Crystal, Space group, Case, Method, Remark, Result
hexagonal Ti, P6_3/mmc, "isolated 3.94 nm thick (0001) slab, 17-atomic-layer-thick film", PBEsol on rescaled r2SCAN geometries, this method missed its lab check on elements' work functions, work function 4.52 eV
orthorhombic TiSi2, Cmcm, "isolated [100] nanowire with a diameter of 0.45 nm, made, 4 atoms per unit cell, composition TiSi3", PBEsol on rescaled r2SCAN geometries, this method missed its lab check on elements' work functions; partly reconstructed from the ideal cut, work function 4.06 eV
acac adlayer on the Al-terminated (100) surface of NiAl, -, "1.49 nm² cell, acac: acetylacetonate", rev-vdW-DF2, "at best metastable in rev-vdW-DF2; a forced packing, past saturation", Φ(θ = 4.7 nm⁻²) 3.37 eV; average Bader charge per adsorbate at a coverage of 4.7 nm⁻² -1.55 e
an adlayer of atomic O on Ir(100), -, 1.19 nm² cell, rev-vdW-DF2, -, Φ(θ = 7.6 nm⁻²) 6.65 eV; average Bader charge per adsorbate at a coverage of 7.6 nm⁻² -0.69 e; Φ(θ = 10.1 nm⁻²) 7.13 eV; average Bader charge per adsorbate at a coverage of 10.1 nm⁻² -0.66 e; Φ(θ = 13.4 nm⁻²) 7.54 eV; average Bader charge per adsorbate at a coverage of 13.4 nm⁻² -0.63 e
"F adsorbed on clean Pd(111), coverage 11.4 nm⁻²", -, A = 0.79 nm² per surface cell, r2SCAN+rVV10, "a rebuilt layer, which a real surface needn't reach; its electronic state is in doubt; r2SCAN+rVV10's magnetism here may be an artefact; this method missed its lab check on level shifts", "work function 6.70 eV; work-function difference, modified minus unmodified surface 1.45 eV"
"initially bare Rh(100), after adsorbing 20.9 F per nm²", -, 1.15 nm² cell, RPBE//r2SCAN+rVV10, "a rebuilt layer, which a real surface needn't reach; its electronic state is in doubt; r2SCAN+rVV10 missed its lab check on level shifts; r2SCAN+rVV10's magnetism here may be an artefact", "work function 8.06 eV; work-function difference, modified minus unmodified surface 3.14 eV"
"initially bare W(110), after adsorbing 7.1 Br per nm²", -, 0.85 nm² cell, RPBE//r2SCAN+rVV10, r2SCAN+rVV10 missed its lab check on level shifts, "work function 4.01 eV; work-function difference, modified minus unmodified surface -0.64 eV"
layer of adsorbed CH2CHCH2 on aluminum-terminated Ni2Al3 (10-11), -, lateral cell area: 1.21 nm², rev-vdW-DF2, "a forced packing, past saturation", Φ(θ = 8.3 nm⁻²) 4.53 eV; average Bader charge per adsorbate at a coverage of 8.3 nm⁻² -0.82 e